Computed values

compound & case & method & remark & energy of mixing from In4Te2SeS and Ga4Te2SeS as such sheets [meV/atom] \\
\hline
ordered In$_{0.25}$Ga$_{0.75}$Te$_{0.5}$Se$_{0.25}$S$_{0.25}$ & 2D sheet & GGA-PBEsol & doubtful: it includes the strain energy of another functional's geometry & 16.04 \\